Calculated properties

| compound | method | remark | result |
|---|---|---|---|
| PdGe(111) with a Sn(101) overlayer, coincidence cell 2 | r2SCAN+rVV10 | - | ideal work of separation 1.81 J m⁻²; smallest cross-interface atomic separation 2.62 Å; work function difference (Sn minus PdGe) -0.0645 eV |
| Pnma La2TiO5(001) on I-42d CuGaS2(110) | r2SCAN+rVV10 | - | ideal work of separation 1.19 J m⁻²; smallest cross-interface atomic separation 1.83 Å; interfacial dipole shift -2.47 eV |
| BaGeO3(001) with a ZnTe(110) overlayer | r2SCAN+rVV10 | - | ideal work of separation 0.390 J m⁻²; smallest cross-interface atomic separation 1.98 Å; interfacial dipole shift 1.57 eV |
| monoclinic Ga2O3(100) with a CuAlSe2(101) overlayer | r2SCAN+rVV10 | - | ideal work of separation 0.555 J m⁻²; smallest cross-interface atomic separation 1.82 Å; interfacial dipole shift 1.29 eV |
| ScPdSb(110) with an AlSb(110) overlayer, coincidence cell 2 | r2SCAN+rVV10 | - | ideal work of separation 1.44 J m⁻²; smallest cross-interface atomic separation 2.45 Å; interfacial dipole shift 0.287 eV |
| P63/mmc Be(0001) on P-4m2 CdZnTe2(100) [zincblende (110)] | r2SCAN+rVV10 | this method failed a lab check: work of separation | ideal work of separation 0.621 J m⁻² |
| SrS2(100) with a Tm2O2S(0001) overlayer | r2SCAN+rVV10 | - | ideal work of separation 0.624 J m⁻²; smallest cross-interface atomic separation 2.50 Å; interfacial dipole shift -0.339 eV |
| Bi2GeO5(100) with a Cs2TeBr6(100) overlayer | r2SCAN+rVV10 | - | ideal work of separation 0.179 J m⁻²; smallest cross-interface atomic separation 2.89 Å; interfacial dipole shift -0.253 eV |
| Sr3Sn2O7(100) with a cubic BN(100) overlayer | r2SCAN+rVV10 | - | ideal work of separation 1.71 J m⁻²; smallest cross-interface atomic separation 1.42 Å; interfacial dipole shift 3.25 eV |
| LiPb(10-11) with an In(001) overlayer | r2SCAN+rVV10 | - | ideal work of separation 0.917 J m⁻²; smallest cross-interface atomic separation 3.07 Å; work function difference (In minus LiPb) -0.0674 eV |
| ZnIn2Te4(100) with an AlAs(100) overlayer | r2SCAN+rVV10 | - | ideal work of separation 1.40 J m⁻²; smallest cross-interface atomic separation 2.40 Å; interfacial dipole shift 0.647 eV |
| t-ZrO2(100) with a KCl(110) overlayer | r2SCAN+rVV10 | - | ideal work of separation 0.813 J m⁻²; smallest cross-interface atomic separation 2.54 Å; interfacial dipole shift -0.752 eV |
| Fe4N(100) with a ThSe(100) overlayer | r2SCAN+rVV10 | - | ideal work of separation 2.24 J m⁻²; smallest cross-interface atomic separation 2.43 Å; work function difference (ThSe minus Fe4N) -1.53 eV |
| LaOS(201) with a Si(110) overlayer | r2SCAN+rVV10 | - | ideal work of separation 1.60 J m⁻²; smallest cross-interface atomic separation 1.65 Å; interfacial dipole shift 1.10 eV |
| P42/nmc HgI2(001) on R-3c AlF3(01-12) | r2SCAN+rVV10 | - | ideal work of separation 0.121 J m⁻²; smallest cross-interface atomic separation 2.98 Å; interfacial dipole shift -0.178 eV |
| orthorhombic perovskite BaTiO3(010) with a cubic GaN(110) overlayer | r2SCAN+rVV10 | - | ideal work of separation 1.27 J m⁻²; smallest cross-interface atomic separation 1.91 Å; interfacial dipole shift 1.39 eV |
| GaPO4(01−12)/Cu(001) interface | r2SCAN+rVV10 | this method failed a lab check: a work of adhesion's change between two substrates | ideal work of separation 0.890 J m⁻²; work of adhesion (capped at twice the metal surface energy) 0.893 J m⁻²; θc 124 deg |
| PtSi(011) with a Ra(110) overlayer | r2SCAN+rVV10 | - | ideal work of separation 1.96 J m⁻²; smallest cross-interface atomic separation 3.18 Å; work function difference (Ra minus PtSi) -2.69 eV |
| P-3m1 La2O3(0001) on R-3m NaErS2(0001) | r2SCAN+rVV10 | - | ideal work of separation 0.559 J m⁻²; smallest cross-interface atomic separation 2.48 Å; interfacial dipole shift 1.18 eV |
| AgCu2PS4(010) with a GeSe(100) overlayer | r2SCAN+rVV10 | - | ideal work of separation 0.292 J m⁻²; smallest cross-interface atomic separation 3.14 Å; interfacial dipole shift 0.0300 eV |
| Sc2S3(001) with a TaN(10-10) [P-6m2] overlayer | r2SCAN+rVV10 | this method failed a lab check: work of separation | ideal work of separation 0.592 J m⁻² |
| CaS(100) with an YSF(10-10) overlayer | r2SCAN+rVV10 | - | ideal work of separation 0.363 J m⁻²; smallest cross-interface atomic separation 2.73 Å; interfacial dipole shift 0.431 eV |
| WC(11-20) with a V2GaC(0001) overlayer | r2SCAN+rVV10 | - | ideal work of separation 6.17 J m⁻²; smallest cross-interface atomic separation 2.26 Å; work function difference (V2GaC minus WC) 0.115 eV |
| TiN(100) with a Ti2AlC(0001) overlayer | r2SCAN+rVV10 | - | ideal work of separation 3.05 J m⁻²; smallest cross-interface atomic separation 2.12 Å; work function difference (Ti2AlC minus TiN) 1.96 eV |